Calculated properties

PBEsol+U run on LaScV2O8 in I-4m2, No. 119 finished: mixing enthalpy with respect to I41/amd LaVO4 and I41/amd ScVO4 = 60.04 meV/atom